{"compound": "bare monoclinic HfO2(001)", "system": "surface Hf atom (bonded to 6 O; 0.9 Å below the adsorbate-free surface's top heavy atom) beside reacted HBr (split into Br (on Hf) and H (on O)), coverage 0.95 per nm²", "method": "PBEsol ΔSCF on r2SCAN+rVV10 geometries", "remark": "its lab check passed, but had no case like this; the surface is metastable, as it has a lower form; other products may be lower; less sure for a transition metal in a compound", "ΔBE(Hf 4f7/2) vs. the substrate peak [eV]": 0.05}